Calculated properties

[r2SCAN + Landauer transport] bcc Mo(110) / one sheet of h-BN / bcc Mo(110) junction, listed from the bottom up, matched at 7:9:7 surface cells, strained by up to 1.3%, each crystal's close-packed rows turned from the last one's by 6° then 6°, taking the sheet's zigzag rows (remark: this method missed its lab check on sharp joins of pure metals; an idealized interface; a layer is distorted or partly rebuilt): resistance-area product = 5.20 fΩ m², average probability of electron reflection = 85.8 %, G/A (Landauer) = 0.1651 ×10¹⁵ S/m²